YAl2 (space group Fd-3m), Ga substituting for Al, 1 in 16 / r²SCAN (remark: doubtful) / mean density of states in a window of roughly ±0.4 eV centred on EF: 0.448 states/eV per atom
HfSi₅N₈ (space group I4̄), neutral V_{N} center (next to 3 Si), periodic cell with 28 atoms / LDA (remark: doubtful: the moment doesn't fit the electron count, so bands are partly filled on this k-mesh) / M_tot per cell: 0.537 Bohr magnetons / largest local magnetic moment (spin contribution): 0.092 Bohr magnetons
zinc-blende SiGe (space group F4̄3m), neutral Hᵢ center, 32-atom host supercell, Si-rich regime / PBE (remark: doubtful: it includes the strain energy of another functional's geometry) / E_f: 1.43 eV
Pb₄Sb (space group P1̄), Sn_{Pb} center (next to 10 Pb and 2 Sb), 1/28 substitution / r²SCAN (remark: doubtful: the cells may differ in a second way, such as a distortion that only some of them made, so their differences needn't come from the stated change) / mean density of states in a window of roughly ±0.4 eV centred on EF: 0.519 states/eV per atom
Zr3Zn (space group P63/mmc) / MACE-MPA-0 (machine-learned potential) / ΔE_mix vs. P63/mmc Zr and P63/mmc Zn: -106.3 meV atom⁻¹
Cu₂SrSb₂ (space group P4/nmm), (100)-oriented surface, 6.8 Å thick film / PET-OMAD-S (machine-learned potential) / γ_surf: 0.61 J/m²
WVSe4 (space group P-6m2) / PBE+D3(BJ) / unit cell dimension a: 3.285 Å / lattice parameter c: 12.55 Å
Pt₂Mn₃Mo₃ (space group P6̄m2) / PBEsol / unit cell dimension a: 5.437 Å / lattice parameter c: 4.223 Å